Calculated properties

With PBEsol, we obtain for NiBi2 [#12] an atomic volume of 23.0 Å³ per atom.

With TM, we obtain for ScNb2Zn6 [#191] an atomic volume of 15.4 Å³ per atom.

With PBEsol, we obtain for FeCo2AlC [#123] an atomic volume of 10.0 Å³ per atom.

With r2SCAN+SOC, we obtain for W3Rh5 [Amm2] an atomic volume of 14.4 Å³ per atom.